amorphous InZnO_x (In/Zn = 5/1), In atom (neighbours O at 2.09, 2.14, 2.14, 2.14 and 2.15 Å; nearest metal In at 3.13 Å; 5.09 Å from the defect) at an O vacancy (charge +1; the missing O was bonded to 3 In; nearest metals In at 1.9 Å, In at 2.0 Å, In at 2.1 Å, In at 3.5 Å and In at 3.8 Å) by HSE06 on r2SCAN geometries (remark: not checked against measurements; a learned potential made the glass; it may ionize in a larger cell; this method's Ga and In couplings were 30 to 70% too small in two measured radicals; the isotropic part lacks core polarization; this form is never the stable one in HSE06) -> isotropic hyperfine constant A_iso of ¹¹⁵In 126 MHz, smallest-magnitude principal value of the ¹¹⁵In hyperfine tensor 124 MHz, middle eigenvalue of the In-115 hyperfine matrix (ordered by magnitude) 125 MHz, ¹¹⁵In hyperfine coupling tensor principal component (largest in magnitude) 130 MHz